Simulation summary

When an O atom (bonded to 1 In and 2 Ga; 3.47 Å from the defect) at an O vacancy holding one H (charge +1; as H on metal; the missing O was bonded to 2 In and 1 Ga; nearest metals Ga at 1.9 Å, In at 2.1 Å, In at 2.5 Å, Ga at 3.5 Å and In at 3.5 Å) in InGaZnO₄ quenched into the amorphous state at 270 K ps⁻¹ is calculated with HSE06 on r2SCAN geometries (remark: such values missed their lab check; a learned potential made the glass), the ¹⁷O quadrupolar coupling constant C_Q is 5.68 MHz.
We ran HSE06 on r2SCAN+rVV10 geometries on tetragonal (P42/nmc) Hf0.5Zr0.5O2 with Gd on 6.25% of the cation sites and compensating vacancies on 1.56% of the O sites (clamped to the polar phase's (001) plane at +1% biaxial strain, in its own lowest orientation, one quasi-random Hf15Zr15Gd2O63 cell) (remark: the same calculation in r2SCAN+rVV10 missed its lab check; the tetragonal cell is distorted, and is tetragonal only on average) and found that its total energy difference with respect to the Pca2_1 ferroelectric film is 24.8 meV per formula unit.
When the reaction [C2H5O]* + MoCl5 → Cl* + [C2H5O]MoCl4 at a full inhibitor layer of ethanol (bound by EtOH + OH* → C2H5O* + H2O; 3.4 per nm²), less one molecule per cell, on amorphous SiO₂ surface bearing 4.1 OH groups per nm² (1.45 nm² slab cell, gas phase at 10 Pa) is calculated with transition-state theory on HSE06-D3(BJ)//r2SCAN+rVV10 (remark: not checked against measurements; one patch of a glass that a learned potential made; the slab has a lower form; with estimated vibrations), the log10(r_net / s⁻¹) per site at 250 °C, competing reactions neglected is -4.1, the log10(r_net / s⁻¹) per site at 400 °C, competing reactions neglected is -3.3 and the log10(r_net / s⁻¹) per site at 550 °C, competing reactions neglected is -2.8.
We ran PBEsol ΔSCF on r2SCAN+rVV10 geometries on a surface Ru atom (bonded to 9 Ru, and to O of the adsorbate; level with the adsorbate-free surface's top heavy atom) beside intact adsorbed MeOH on adsorbate-free Ru(0001) (θ = 0.99 nm⁻²) and found that its ruthenium 3d5/2 electron binding energy below the Fermi level after calibration against a single experimental peak is 279.86 eV and its Ru 3d5/2 CLS relative to the substrate component is -0.13 eV.
We ran HSE06-D3(BJ)//r2SCAN+rVV10 on the reaction Cl* + H* → HCl(g) (recombinative desorption) at the two atoms of one dimer (Si-Cl and Si-H) on otherwise Cl-terminated Si(001)-(2×1) (surface supercell of 2.36 nm²) (remark: r2SCAN+rVV10 missed its lab check on barriers; the saddle may be that of another motion) and found that its energy barrier is 2.52 eV, its backward barrier from the adsorbed products is 0.12 eV and its energetic span δE, max(E_j − E_i) with state j after state i, desorption included is 2.99 eV.
We ran PBEsol on rescaled r2SCAN geometries on a free-standing 1.84 nm diameter [110] nanowire of cubic IrAl in Pm3̄m, No. 221 (modeled as a periodic Al₄₂Ir₄₂ cell of 84 atoms) and found that its density of states at the Fermi level is 0.337 states/(eV atom).
When the model's 3 O atoms bonded to three In and one Zn in the amorphous InGaZn4O7 in a stack of amorphous HfO2 on amorphous InGaZn4O7 is calculated with PBEsol on HSE06 geometries (remark: atoms' shifts narrowly missed their lab check; one small model of the interface), the mean initial-state O 1s core-level shift (CLS), referenced to the average BE inside the a-InGaZn₄O₇ is -0.09 eV, the min ΔE_B(O 1s, initial state) relative to the amorphous InGaZn₄O₇ interior mean is -0.16 eV and the maximum initial-state O 1s XPS chemical shift, measured from the mean peak position inside the amorphous InGaZn₄O₇ is -0.06 eV.
When the gas-phase dissociative electron attachment e⁻ + InMe(NEt2) → InMe + NEt2⁻ is calculated with ωB97M-V//ωB97X-D3(BJ) (remark: not checked against measurements), the thermochemical threshold at 0 K is 0.36 eV.
When the (213̄3) TB in hcp-Zr is calculated with r2SCAN + Landauer transport (remark: this method missed its lab check; may depend on the cell's size), the resistance-area product is 2.58 fΩ m², the average reflection probability R is 57.0 % and the ballistic Landauer conductance per unit area is 0.2210 ×10¹⁵ S/m².
When P on Ge's site next to interstitial H in diamond-cubic Ge in Fd-3m (at the measured lattice, charge 0, atom: Ge with 1 P at 2.38 Å and 3 Ge at 2.45 to 2.47 Å, 2.4 Å from the defect) is calculated with r2SCAN, the ground-state Bader charge of Ge is 0.17 e and the change in Ge Bader charge relative to the perfect crystal is 0.17 e.
We ran HISS on N on O's site in amorphous In-Ga-Zn oxide (In:Ga:Zn = 4:2:3) (mean over sites) (remark: a learned potential made the glass; not checked against measurements, and a related check on crystals missed; the sites that gave a value needn't be typical) and found that its reaction energy ΔE for V_O (charge +2) + ½N₂ → filled site (charge -1) with E_F at the conduction band minimum (negative if favourable) is -0.63 eV.
We ran r2SCAN+rVV10//rev-vdW-DF2 on NH₃* → NH₂* + H* on Mo(110) precovered with 10.7 F/nm² (A = 1.12 nm²) (remark: the same calculation in rev-vdW-DF2 missed its lab check on clean surfaces' barriers; the layer has a lower arrangement that the search missed; the barrier may be too high, as the path starts above the reactants' lowest state) and found that its forward activation barrier from the adsorbed reactant is 1.02 eV, its reverse activation barrier from the separately adsorbed products is 1.56 eV and its transition-state destabilisation relative to the clean surface, both energies referenced to the gas (positive = less stable) is 0.12 eV.
We ran rev-vdW-DF2 on the reaction Ti(NH2)I3* → Ti(NH)I3* + H* on N/Ti-terminated TiN(100) (remark: this method puts whole depositions too far uphill) and found that its ΔE_rxn (species adsorbed separately) is 0.73 eV.
When the reaction B (second layer) + Ge (top layer) → B (top layer) + Ge (second layer) (direct exchange between the top two layers; the two bonded atoms swap places directly, with no adatom or vacancy to help) on clean Ge(001)-2×1 (2.56 nm² cell) is calculated with rev-vdW-DF2//r2SCAN+rVV10 (remark: not checked against measurements; a bare dimer is flat rather than buckled in some state), the reaction energy ΔE is 0.30 eV and the reaction energy to the product at the most stable site found is 0.16 eV.
When the (10-12) surface of TaSi2 in P6422 (outer planes as cut: Si/TaSi/Ta/TaSi at depths of 0.0/0.4/0.8/1.3 Å) is calculated with RPBE//rev-vdW-DF2 (remark: not checked against measurements), the surface energy γ (at mid-range chemical potentials) is 2.37 J m-2.
We ran HSE06 (partly with r2SCAN force constants) + T-matrix and Boltzmann transport on a substitutional S impurity at the P site (S_P) in zincblende BP (defects of charge +1 at 1 × 10²⁰ cm⁻³, no scattering by free electrons or holes) (remark: the same calculation in r2SCAN missed its lab check on dopants that give free carriers) and found that its lattice contribution to the thermal conductivity at 200 K is 968 W/m·K, its lattice contribution to the thermal conductivity at 400 K is 343 W/m·K and its lattice contribution to the thermal conductivity at 600 K is 207 W/m·K.
When the reaction HfCp2Cl2 → C10H9Cl2Hf* + H* (by C-H scission; HfCp2Cl2 = dichlorobis(cyclopentadienyl)hafnium) on clean platinum (111) surface (1.07 nm² slab cell, gas phase at 10 Pa) is calculated with transition-state theory on r2SCAN+rVV10 (remark: this method missed its lab check on sticking probabilities; a lower path may exist; a lower, reacted state exists; its electronic state is in doubt; with estimated vibrations), the activation energy of the reaction from the adsorbed state, from the local Arrhenius slope at 250 °C is 0.30 eV, the log₁₀ of the Arrhenius prefactor for the surface reaction starting from the adsorbed state, in s⁻¹, at 250 °C is 12.3, the log10 of the surface reaction rate constant relative to the adsorbed state, k in s⁻¹, T = 250 °C is 9.4, the decadic logarithm of the reverse reaction rate constant, k in s⁻¹, at 250 °C is 5.8 and the log10 of the reactive uptake coefficient at 250 °C is 0.0.
When the aqueous conversion of [Co(C2H3O2)(H2O)5]⁺ (octahedral, quartet, ligand bound by 1 carboxyl O) to [Co(C2H3O2)(H2O)3]⁺ (trigonal bipyramidal, quartet, ligand bound by 2 carboxyl O) (balanced by liquid water; ligand, in any protonation state: acetate) is calculated with ωB97M-V/SMD//B3LYP-D4 with no outer waters (remark: not checked against measurements), the Gibbs energy change under standard-state conditions at 25 °C is 16.7 kJ mol⁻¹.
We ran scalar-relativistic r2SCAN on an isolated pair of neutral Ca and Hf atoms (lowest electronic state found) and found that its E(next) − E(lowest) for the electron configurations found at R = 0.3 Å is 0.55 eV, its E(next) − E(lowest) for the electron configurations found at R = 0.35 Å is 0.30 eV, its E(next) − E(lowest) for the electron configurations found at R = 0.5 Å is 0.98 eV, its E(next) − E(lowest) for the electron configurations found at R = 0.6 Å is 0.71 eV, its E(next) − E(lowest) for the electron configurations found at R = 0.7 Å is 0.56 eV and its E(next) − E(lowest) for the electron configurations found at R = 0.8 Å is 0.89 eV.
When the aqueous cleavage of the Hf-O bond of Hf(OH)3-OAl(OH)2(H2O) (a cluster model of doped or mixed HfO2) by HF2⁻ (3 additional explicit waters, etchant concentration 1 mol/L, via initial coordination of the entering group to the metal) is calculated with r2SCAN-D4/SMD//B3LYP-D4 (remark: this method missed its lab check; includes the metal's uptake of water; the metal may hold too few waters; forms with a further bridge, which can be much lower, were left out), the ΔG(separated reactants → product complex) at 25 °C is -132.4 kJ mol⁻¹.
When the reaction O-Zr(C5H5)(NMe2)2* + O3 → O-Zr(NMe2)2(C5H5O3)* (oxidant's insertion; following O-H* + ZrCp(NMe2)3 → O-Zr(C5H5)(NMe2)2* + HNMe2; the grafted Zr is bonded to two O of the surface) on hydroxylated ZrO₂ (monoclinic) (1̄11), 4.5 bridging OH/nm^2 (surface supercell of 1.33 nm²) is calculated with RPBE//r2SCAN+rVV10 (remark: not checked against measurements; a higher saddle may lie on the way; an electron probably moves on adsorption; one determinant describes ozone poorly; the surface has already gained unpaired spins), the barrier height referenced to the adsorbed state is 0.73 eV.
We ran PBEsol on HSE06 geometries on Mg on Ga's site next to a vacancy of O in β-Ga2O3 in C2/m (charge 0, spin 1/2, on the O site with 3 Ga at a mean 1.91 Å and the Ga site with 6 O at a mean 2.00 Å, about C1 symmetry, nucleus: Mg with 5 O at 1.96 to 2.11 Å, part of the defect, 3.45 Å from the atom with the most spin) (remark: this charge is never the stable one) and found that its ²⁵Mg nuclear quadrupole coupling constant is 12.6 MHz and its ∫(ρ↑ − ρ↓) dV over the atom's Voronoi cell is 0.051 electrons.
We ran DD-PBE0 on HSE06 geometries on the Ti-vacancy pair (Ti_Si–V_N) in beta-Si₃N₄ (charge -3, spin 1, on the N site with 3 Si at a mean 1.74 Å, about Cs symmetry, nucleus: Ti with 3 N at 2.02 to 2.11 Å and 2 Si at 2.48 Å, part of the defect and with the most spin) (remark: not checked against measurements; the ground state is unsure) and found that its nuclear quadrupole coupling constant C_Q of ⁴⁷Ti is 42.2 MHz.
When the reaction Co(tmeda)Cl2* + Al(CH3)2* → Co(tmeda)Cl* + Al(CH3)2Cl* on Al/Co-terminated CoAl(110) (tmeda: tetramethylethylenediamine) is calculated with RPBE//rev-vdW-DF2 (remark: this method puts whole depositions too far uphill; may include the slab's own magnetism), the ΔE_rxn (species adsorbed separately) is -0.66 eV.
When the reaction [C6H6N]* + HfCp2Cl2 → Cl* + [C6H6N]Hf(C5H5)2Cl (HfCp2Cl2 = dichlorobis(cyclopentadienyl)hafnium) at a full inhibitor layer of aniline (bound by aniline → C6H6N* + ½ H2; 5.4 per nm²) on clean copper (111) surface (supercell area of 1.48 nm²) is calculated with r2SCAN+rVV10 (remark: a surface atom is drawn up, over an unknown barrier; an inhibitor lifts off the surface, over an unknown barrier; an unconfirmed saddle), the Bader charge of the reacting Cu atom at the transition state is 0.67 e, the Bader charge of the reacting N atom at the transition state is -1.24 e, the Bader charge of the reacting Hf atom at the transition state is 2.23 e and the Bader charge of the reacting Cl atom at the transition state is -0.67 e.
When wurtzite AlN containing 16.7 at.% gadolinium relative to total cations ((0001)-oriented film at -2% biaxial strain, single Al₄₀Gd₈N₄₈ special quasirandom structure) is calculated with PBEsol (remark: not checked against measurements), the a-axis length is 3.169 angstrom and the c-axis length is 5.185 angstrom.
When missing O atom near the interface of an Al₂O₃ film on Al₀.₂₅Ga₀.₇₅N(0001) (interface 2, Al₀.₂₅Ga₀.₇₅N (0001̄) (N face)/amorphous Al₂O₃, d = 1.1 Å into the Al₂O₃, site bonded to 3 Al atoms) is calculated with r2SCAN (remark: one site in one model; a metastable level in HSE06; the glass itself may hold the carrier; the defect moves or rebonds away from this site; the same calculation in HSE06 missed its lab check), the Fermi level position above the Al₀.₂₅Ga₀.₇₅N VBM where the stable charge state changes between +1 and 0 is 0.97 eV.
We ran transition-state theory on RPBE//r2SCAN+rVV10 on the reaction Ge2H6(g) → GeH3* + GeH3* (dissociative adsorption) at the two atoms of one dimer (bare Si and bare Si) on otherwise H-covered Si(001)-2×1, with one As atom just under the site (2.36 nm² cell) (remark: r2SCAN+rVV10 missed its lab check on barriers) and found that its base-10 logarithm of the per-site rate (s⁻¹, per free site) of barrier crossing from the gas at 1 Torr and 400 °C is -6.1, its base-10 logarithm of the per-site rate (s⁻¹, per free site) of barrier crossing from the gas at 1 Torr and 600 °C is -4.1, its base-10 logarithm of the per-site rate (s⁻¹, per free site) of barrier crossing from the gas at 1 Torr and 800 °C is -2.9 and its base-10 logarithm of the per-site rate (s⁻¹, per free site) of barrier crossing from the gas at 1 Torr and 1000 °C is -2.0.
When the cleavage of the Si–Si bond in the Si cluster model Si(SiH₃)₂(OH)-SiH₃ by HF in water (1 further explicit water, etchant at 1 mol/L, associative path) is calculated with r2SCAN-D4/SMD//B3LYP-D4 (remark: this method missed its lab check; the change with temperature is unreliable; a lower path may exist), the log10(k_Eyring/s⁻¹) per bond at 80 °C with 1 mol/L etchant is -9.2.
We ran r2SCAN on hydrogen-occupied oxygen vacancy (one H) in a-In-Ga-Zn-O, metal atomic ratio In:Ga:Zn = 1:2:1 (charge 0, with H bonded to In at 1.86 Å, Zn at 1.87 Å, Ga at 2.19 Å, and 2.68 Å from the nearest O) (remark: a learned potential made the glass) and found that its Bader charge of H is -0.42 e.
When the reactant complex for WCl₅ + SiH₃NHSiH₃ → W(N(SiH₃)₂)Cl₄ + HCl in the gas phase (doublet; second reactant: a molecular model of an imide bridge; surface modeled: silicon nitride) is calculated with r2SCAN-D4//ωB97X-D3(BJ) (remark: not checked against measurements; strong spin-orbit coupling is left out), the H_rel (298 K, separated reactants as zero) is -65.8 kJ mol⁻¹.
We ran PBEsol on rescaled r2SCAN geometries on cleavage on the (10-10) plane of rhombohedral Al₂O₃ in R3̄c, No. 167 (corundum structure, cleaved between layers 1.15 Å apart, both surfaces O-terminated) (remark: not checked against measurements; may depend on the slab's thickness) and found that its work of cleavage into two relaxed (1×1) surfaces is 4.71 J m-2.